Simulation summary

Stillinger-Weber (force field) run on Hg7 S1 Se1 Te5 (Cm) finished: incompressibility = 46 GPa